First-principles data

Within r²SCANh, Cu16In8Al8SnS31 (P1) is found to have a net magnetization of 0.00 Bohr magnetons per atom. PdPtF8 (C2) was studied in r²SCAN+rVV10, where its formation energy per atom equals -1.43 eV/atom. Cs3LaIrO6 (R-3c) was studied in PBEsol, where its shear modulus G equals 22 GPa and its E equals 56 GPa. Within rev-vdW-DF2, AlSbO3 (R-3) is found to have a calculated bandgap of 2.87 eV.